{"formula": "Ba3Ta2VO9", "sg": "P-3m1", "case": "(01-11) surface plane, outermost layer Ba3O3, subsurface Ta2VO6, from the bulk band edges", "xc": "HSE06", "remark": "The ionisation energy lies outside the usual range, so it may be wrong", "ionization energy [eV]": 1.62}
{"formula": "Mg3Nb6O11", "sg": "P-3m1", "case": "(01-11) surface plane, outermost layer a half-occupied layer of Mg, subsurface Nb4O5, from the bulk band edges", "xc": "HSE06", "ionization energy [eV]": 4.16}
{"formula": "ZnAlPS", "sg": "R3m", "case": "(11-20) surface plane, outermost layer ZnAlPS, subsurface ZnAlPS, from the bulk band edges", "xc": "r2SCAN", "electron affinity [eV]": 3.46}
{"formula": "NbRuP", "sg": "Pnma", "case": "dilute Ge solute", "xc": "r2SCAN", "remark": "it replaces P; with a chemical potential of -2.17 eV for the replaced atom", "heat of solution from its element [eV]": -0.80}